Simulation summary

At the r2SCAN level, Mn<sub>3</sub>Pd<sub>4</sub>Te<sub>4</sub> (space group P-43m, #215) shows a calculated density of 7.54 g/cm³, a formation energy with respect to competing phases of 49 meV atom⁻¹, an E<sub>coh</sub> of 3.65 eV per atom and a D(E<sub>F</sub>) of 0.34 per eV per atom.

According to r2SCAN, ZrMo2N4 (space group Immm) has a calculated density of 7.52 g/cm³, a formation energy with respect to competing phases of 149 meV atom⁻¹, an E<sub>coh</sub> of 5.99 eV per atom and a D(E<sub>F</sub>) of 0.36 per eV per atom.